First-principles data

We ran r²SCAN on Ti5Ru4Ga [P4/mmm, tetragonal] and found that its unscreened plasma energy of free electrons is 2.88 eV, its least unscreened plasma energy over polarisations is 2.05 eV, its lowest plasmon is 12.90 eV, its sunlight absorbed by an opaque piece is 43 %, its daylight through a 10 nm film is 12 % and its width of hyperbolic range is 0.00 eV.
We ran r²SCAN on Zr2NiRhCu2In2 [P-4m2] and found that its plasma frequency is 3.41 eV, its rms Fermi velocity is 3.44 ×10⁵ m/s, its resistivity times mean free path is 15.4 ×10⁻¹⁶ Ω m², its lowest plasma frequency is 3.36 eV, its highest plasma frequency is 3.52 eV and its resistivity times mean free path along best axis is 15.4 ×10⁻¹⁶ Ω m².
We ran r²SCAN on SnGe2O6 [C2/c, monoclinic] and found that its bulk modulus is 78 GPa.
When La2Ni2Rh [Immm, orthorhombic] is calculated with r²SCAN, the reflectance (450 nm) is 54 %, the reflectance (550 nm) is 57 %, the reflectance (633 nm) is 55 % and the reflectance (650 nm) is 55 %.